- trigonal Te (P3121), +1% biaxial strain in the (0001) plane: AM05 (remark: doubtful: the gap is so narrow that the bands may be crossed or inverted) theoretical band gap 0.05 eV [measured: unstrained Te (P3121): band gap 0.34 eV (crystalline Te)]
- marcasite-type RuAs2 (Pnnm): HSE03 theoretical band gap 0.88 eV [measured: optical gap 0.8 eV (300 K, direct, approximate)]